Y8Bi3Sb3 (yttrium bismuth antimonide) (space group C2, No. 5) / r2SCAN+rVV10 / average Bader volume per Y atom: 18.5 Å3 / average Bader volume per Bi atom: 42.3 Å3 / average Bader volume per Sb atom: 41.3 Å3
MnCoB (manganese cobalt boride) (space group Fmmm, No. 69) / r2SCAN / interband ε_2 at 0.5 eV: 61 / interband ε_2 at 0.75 eV: 46 / interband ε_2 at 1 eV: 38 / interband ε_2 at 1.25 eV: 34 / interband ε_2 at 1.5 eV: 26 / interband ε_2 at 2 eV: 23